We ran r2SCAN on an O atom (bonded to 1 In, 1 Ga and 1 Zn; 3.08 Å from the defect) at an O vacancy holding one H (charge -1; as H on metal; the missing O was bonded to 1 In and 3 Zn; nearest metals Zn at 1.7 Å, Zn at 1.9 Å, Zn at 2.6 Å, In at 3.1 Å and Ga at 3.3 Å) in amorphous InGaZnO₄ (remark: such values missed their lab check; a learned potential made the glass; metals trap two of the electrons, and in HSE06 such forms are almost never as stable as charge +1) and found that its ¹⁷O NMR quadrupolar coupling parameter C_Q is 4.89 MHz and its η_Q is 0.34.